When NiIr8 [I4/mmm] is calculated with DFT (r2SCAN), the formation energy from the elements is 0.03 eV atom⁻¹.